First-principles data

Compound, Theory, Remark, Result
"CdO(100) deposited on trigonal SiO2(10-11), lattice match 2", r2SCAN+rVV10 with HSE06 band edges, -, valence band offset E_v(CdO) − E_v(SiO2) 1.53 eV; conduction band offset E_c(CdO) − E_c(SiO2) -5.45 eV
KErTe2(10-11) deposited on Ca2GeO4(100), r2SCAN+rVV10 with HSE06 band edges, 4f levels left out, valence band offset E_v(KErTe2) − E_v(Ca2GeO4) 1.63 eV; conduction band offset E_c(KErTe2) − E_c(Ca2GeO4) -2.18 eV
SnS2(0001) deposited on SnF3(111), r2SCAN+rVV10 with HSE06 band edges, -, valence band offset E_v(SnS2) − E_v(SnF3) 0.165 eV; conduction band offset E_c(SnS2) − E_c(SnF3) -1.52 eV
"ZnO(10-10) deposited on HgCdO2(11-1), lattice match 2", r2SCAN+rVV10 with HSE06 band edges, -, valence band offset E_v(ZnO) − E_v(HgCdO2) -0.617 eV; conduction band offset E_c(ZnO) − E_c(HgCdO2) 0.0537 eV
"NaCl(100) deposited on ZnAl2Te4(001), lattice match 3", r2SCAN+rVV10 with HSE06 band edges, -, valence band offset E_v(NaCl) − E_v(ZnAl2Te4) -3.59 eV; conduction band offset E_c(NaCl) − E_c(ZnAl2Te4) 0.898 eV
NaMgF3(101) deposited on KMgF3(100), r2SCAN+rVV10 with HSE06 band edges, -, valence band offset E_v(NaMgF3) − E_v(KMgF3) -0.0798 eV; conduction band offset E_c(NaMgF3) − E_c(KMgF3) -0.268 eV
MgCl2(0001) deposited on SrF2(111), r2SCAN+rVV10 with HSE06 band edges, -, valence band offset E_v(MgCl2) − E_v(SrF2) 0.310 eV; conduction band offset E_c(MgCl2) − E_c(SrF2) -1.76 eV
Pm-3m Rb3AuO(110) on P-3m1 MgCl2(0001), r2SCAN+rVV10 with HSE06 band edges, -, valence band offset E_v(Rb3AuO) − E_v(MgCl2) 6.43 eV; conduction band offset E_c(Rb3AuO) − E_c(MgCl2) 0.405 eV
Fm-3m CaTe(100) on Ibam Ba2ZnSb2(010), r2SCAN+rVV10 with HSE06 band edges, -, valence band offset E_v(CaTe) − E_v(Ba2ZnSb2) -1.19 eV; conduction band offset E_c(CaTe) − E_c(Ba2ZnSb2) 0.216 eV
"SrF2(110) deposited on AlF3(11-20), lattice match 2", r2SCAN+rVV10 with HSE06 band edges, -, valence band offset E_v(SrF2) − E_v(AlF3) 1.03 eV; conduction band offset E_c(SrF2) − E_c(AlF3) -0.644 eV
NaCl(100) deposited on ZrS3(001), r2SCAN+rVV10 with HSE06 band edges, -, valence band offset E_v(NaCl) − E_v(ZrS3) -0.959 eV; conduction band offset E_c(NaCl) − E_c(ZrS3) 3.76 eV
P4/nmm SnO(001) on P-1 HfZrO4(001) [baddeleyite (001)], r2SCAN+rVV10 with HSE06 band edges, -, valence band offset E_v(SnO) − E_v(HfZrO4) 3.12 eV; conduction band offset E_c(SnO) − E_c(HfZrO4) -2.00 eV
Fd-3m Ge(110) on R-3m RbLaO2(10-14), r2SCAN+rVV10 with HSE06 band edges, -, valence band offset E_v(Ge) − E_v(RbLaO2) 1.91 eV; conduction band offset E_c(Ge) − E_c(RbLaO2) -2.17 eV
Y3TaO7(110) deposited on ZnCN2(110), r2SCAN+rVV10 with HSE06 band edges, -, valence band offset E_v(Y3TaO7) − E_v(ZnCN2) -0.574 eV; conduction band offset E_c(Y3TaO7) − E_c(ZnCN2) -0.429 eV
KAs(001) deposited on cubic GaN(100), r2SCAN+rVV10 with HSE06 band edges, -, valence band offset E_v(KAs) − E_v(GaN) 0.168 eV; conduction band offset E_c(KAs) − E_c(GaN) -1.49 eV
Ge(110) deposited on ZnGeAs2(110), r2SCAN+rVV10 with HSE06 band edges, -, valence band offset E_v(Ge) − E_v(ZnGeAs2) 0.483 eV; conduction band offset E_c(Ge) − E_c(ZnGeAs2) 0.132 eV
Xe(100) deposited on K2PdCl4(001), r2SCAN+rVV10 with HSE06 band edges, -, valence band offset E_v(Xe) − E_v(K2PdCl4) -2.57 eV; conduction band offset E_c(Xe) − E_c(K2PdCl4) 1.35 eV
cubic CdSe(110) deposited on RbLuSe2(10-14), r2SCAN+rVV10 with HSE06 band edges, -, valence band offset E_v(CdSe) − E_v(RbLuSe2) -0.163 eV; conduction band offset E_c(CdSe) − E_c(RbLuSe2) -1.43 eV
tetragonal HfO2(001) deposited on BaO(100), r2SCAN+rVV10 with HSE06 band edges, -, valence band offset E_v(HfO2) − E_v(BaO) -4.50 eV; conduction band offset E_c(HfO2) − E_c(BaO) -1.42 eV
Fm-3m KCl(100) on Pnma LaBO3(101), r2SCAN+rVV10 with HSE06 band edges, -, valence band offset E_v(KCl) − E_v(LaBO3) -0.690 eV; conduction band offset E_c(KCl) − E_c(LaBO3) -0.830 eV
R-3c Al2O3(0001) on P42/mnm SnO2(100), r2SCAN+rVV10 with HSE06 band edges, -, valence band offset E_v(Al2O3) − E_v(SnO2) 1.66 eV; conduction band offset E_c(Al2O3) − E_c(SnO2) 7.00 eV
CsF(100) deposited on Cu2ZnGeTe4(001), r2SCAN+rVV10 with HSE06 band edges, -, valence band offset E_v(CsF) − E_v(Cu2ZnGeTe4) -4.04 eV; conduction band offset E_c(CsF) − E_c(Cu2ZnGeTe4) 2.92 eV
"NaF(100) deposited on cubic GaN(110), lattice match 2", r2SCAN+rVV10 with HSE06 band edges, -, valence band offset E_v(NaF) − E_v(GaN) -3.47 eV; conduction band offset E_c(NaF) − E_c(GaN) 2.36 eV
TiO2(110) [P4_2/mnm] deposited on Ca2SnO4(010), r2SCAN+rVV10 with HSE06 band edges, -, valence band offset E_v(TiO2) − E_v(Ca2SnO4) 0.423 eV; conduction band offset E_c(TiO2) − E_c(Ca2SnO4) -0.677 eV